Calculated properties

BaYSe2 [R3m]; r²SCAN+rVV10; visible light transmission (VLT) through a 10 nm film: 86 %; width of the energy range where the principal components of Re ε differ in sign: 0.15 eV; mean imaginary part of the interband dielectric function from 800 to 2500 nm: 8.2
Ca2NiRuGe2 [P-4m2]; r2SCAN; cell volume per atom: 20 Å^3/atom
NaSrLaH6 [P3]; r2SCAN; band gap Eg neglecting spin-orbit coupling (r2SCAN): 3.47 eV
Na2Sr3PbO6 [C2/m]; HSE06; computed bandgap energy: 2.9 eV